When MoSi₆W₂ in C222 (+1% biaxial (001) strain at constant perpendicular cell length) is calculated with LDA, the computed Eg is 0.00 eV.